According to PBEsol, Ag$_{\mathrm{Fe}}$ (next to 8 Fe) in cubic Fe$_{3}$Al (Fm-3m) (site fraction 1/24) has a N(E) within ~0.4 eV of E$_{F}$ of 0.986 states/eV per atom, a spin polarization near the Fermi level of -27.54 % and a maximum atom-resolved spin moment of 2.386 Bohr magnetons.

According to r2SCAN, neutral V$_{\mathrm{La}}$ in trigonal Mg$_{6}$La$_{2}$Si$_{3}$ (P31m) (66 atoms/cell) has a N(E) within ~0.4 eV of E$_{F}$ of 0.275 states/eV per atom.

At the HSE12 level, monoclinic Au$_{8}$In$_{3}$ (C2/m) shows a N(E) within ~0.4 eV of E$_{F}$ of 0.213 states/eV per atom.

According to r²SCAN+rVV10, Cu substituting for Fe in MnFe2Ni2 (R-3m) (1 in 14) has a N(E) within ~0.4 eV of E$_{F}$ of 0.714 states/eV per atom, a spin polarization near the Fermi level of -57.60 %, a net magnetic moment of the simulation cell (spin only) of 73.72 Bohr magnetons and a maximum atom-resolved spin moment of 3.668 Bohr magnetons.

According to HSEsol, Mg$_{\mathrm{Sc}}$ (site 1 of 3) in trigonal Sc$_{3}$ZrGe$_{2}$C$_{2}$ (P3m1) (site fraction 1/12) has a N(E) within ~0.4 eV of E$_{F}$ of 0.231 states/eV per atom.

At the r²SCAN+D3(BJ)-ATM+SOC level, Zr$_{\mathrm{Y}}$ in trigonal MgYRh (P31m) (site fraction 1/9) shows a N(E) within ~0.4 eV of E$_{F}$ of 0.559 states/eV per atom.

According to r2SCAN, neutral V$_{\mathrm{In}}$ (site 3 of 6) in trigonal In$_{6}$Ga$_{2}$N$_{5}$As$_{3}$ (P3m1) (48 atoms/cell) has a N(E) within ~0.4 eV of E$_{F}$ of 0.225 states/eV per atom.

At the LDA level, neutral Ni$_{\mathrm{Ti}}$ in rhombohedral Ti$_{2}$Ni$_{3}$Cu$_{3}$ (R32) (32 atoms/cell) shows a N(E) within ~0.4 eV of E$_{F}$ of 0.596 states/eV per atom.

According to HSE06, neutral V$_{\mathrm{Se}}$ (site 5 of 6) in triclinic TaMo$_{3}$Se$_{6}$Te$_{2}$ (P1) (24 atoms/cell) has a N(E) within ~0.4 eV of E$_{F}$ of 0.078 states/eV per atom.

According to HISS, orthorhombic Ta$_{4}$Ga$_{2}$N (Pbam) has a N(E) within ~0.4 eV of E$_{F}$ of 0.272 states/eV per atom.

At the PBEsol level, Pd$_{\mathrm{Co}}$ in monoclinic Fe$_{7}$Co$_{2}$PtNi$_{4}$ (P2/m) (site fraction 1/4) shows a N(E) within ~0.4 eV of E$_{F}$ of 0.975 states/eV per atom, a spin polarization near the Fermi level of -25.72 %, a net magnetic moment of the simulation cell (spin only) of 46.99 Bohr magnetons and a maximum atom-resolved spin moment of 2.703 Bohr magnetons.

At the rVV10 level, TaWSe2Te2 (P3m1) shows a N(E) within ~0.4 eV of E$_{F}$ of 0.445 states/eV per atom.